DFT results

Crystal  Symmetry  System  Method  Remark  Result
orthorhombic HfSn2SiO8  Pmmm  +2% biaxial strain in the (001) plane, other dimensions held  PBE  -  orientationally averaged effective hole mass (harmonic average) 2.179 m_0
tetragonal CaAg2GeO4  I-42m  +1.6% uniaxial strain along [100]  PBEsol  -  orientationally averaged effective hole mass (harmonic average) 2.275 m_0; total energy per atom referenced to zero strain 0.432 meV atom⁻¹; uniaxial stress (+ tensile, − compressive) 0.628 GPa
monoclinic WO3  P21/c  +1.6% uniaxial strain along [001]  PBE  doubtful: the cells may differ in a second way, such as a distortion that only some of them made, so their differences needn't come from the stated change  orientationally averaged effective hole mass (harmonic average) 1.674 m_0; total energy per atom referenced to zero strain 1.372 meV atom⁻¹; uniaxial stress (+ tensile, − compressive) 1.706 GPa
InAl2N3  P3m1  -  PBEsol  doubtful  orientationally averaged effective hole mass (harmonic average) 0.543 m_0
cubic Y4P2Te3  P-43m  -  r2SCAN  doubtful  orientationally averaged effective hole mass (harmonic average) 0.604 m_0
tetragonal Sr2TiSnO6  I4/m  -  WC  doubtful  orientationally averaged effective hole mass (harmonic average) 1.778 m_0
orthorhombic Cs2MnSnTe4  Fddd  +3.6% uniaxial strain along [010]  r2SCAN  -  orientationally averaged effective hole mass (harmonic average) 0.439 m_0; maximum site-projected spin moment 4.358 Bohr magnetons
ScAlO3  R3c  +1% uniaxial strain along [1-100]  PBEsol  -  orientationally averaged effective hole mass (harmonic average) 1.072 m_0; total energy per atom referenced to zero strain 0.848 meV atom⁻¹; uniaxial stress (+ tensile, − compressive) 2.789 GPa
orthorhombic GeSi2O6  C222  -  mBJ  doubtful  orientationally averaged effective hole mass (harmonic average) 4.195 m_0
CsGeI2Br  Pmmm  -2% uniaxial strain along [100]  PBE  -  orientationally averaged effective hole mass (harmonic average) 0.352 m_0; total energy per atom referenced to zero strain 1.362 meV atom⁻¹; uniaxial stress (+ tensile, − compressive) -0.515 GPa
rhombohedral Zn5S3Se2  R3m  +3% shear strain between [11-20] and [1-100]  PBEsol  -  orientationally averaged effective hole mass (harmonic average) 0.346 m_0; total energy per atom referenced to zero strain 1.804 meV atom⁻¹; tangential stress 0.932 GPa
monoclinic WMo3S3Te5  Pm  -  PBEsol  -  orientationally averaged effective hole mass (harmonic average) 1.883 m_0
orthorhombic GaAlB2N4  Pmm2  -  r2SCAN  doubtful  orientationally averaged effective hole mass (harmonic average) 1.166 m_0
cubic SrI2  Fm-3m  +1.5% biaxial strain in the (001) plane  r2SCAN  -  orientationally averaged effective hole mass (harmonic average) 0.639 m_0; total energy per atom referenced to zero strain 3.242 meV atom⁻¹; average in-plane stress (σxx + σyy)/2 (tensile > 0) 0.822 GPa
InAlPAs  R3m  -1% biaxial strain in the (0001) plane  r2SCAN  -  orientationally averaged effective hole mass (harmonic average) 0.215 m_0
orthorhombic MgAu2SiS4  Pmn21  -  LDA  doubtful  orientationally averaged effective hole mass (harmonic average) 0.746 m_0
Al4TeSe2S  P3m1  -  PBE+D3(BJ)  -  orientationally averaged effective hole mass (harmonic average) 0.318 m_0
tetragonal Cs2Sn2Cl3Br3  P-4m2  -  PBE  -  orientationally averaged effective hole mass (harmonic average) 0.091 m_0
tetragonal In2Te5  I4/m  -  PBE  -  orientationally averaged effective hole mass (harmonic average) 0.456 m_0
B2NP  P3m1  -  r2SCAN+rVV10  -  orientationally averaged effective hole mass (harmonic average) 0.305 m_0
monoclinic SnGeSiS6  Cc  -  LDA  doubtful  orientationally averaged effective hole mass (harmonic average) 0.906 m_0
Ca3AsSb  Pmm2  -1% biaxial strain in the (001) plane  vdW-DF-cx  doubtful  orientationally averaged effective hole mass (harmonic average) 0.620 m_0
SrC2N2S2  C2/c  -3% biaxial strain in the (001) plane  PBEsol  -  orientationally averaged effective hole mass (harmonic average) 1.779 m_0; total energy per atom referenced to zero strain 6.547 meV atom⁻¹; average in-plane stress (σxx + σyy)/2 (tensile > 0) -1.870 GPa
rock-salt AgCl  Fm-3m  -1.5% uniaxial strain along [110]  LDA  doubtful  orientationally averaged effective hole mass (harmonic average) 0.636 m_0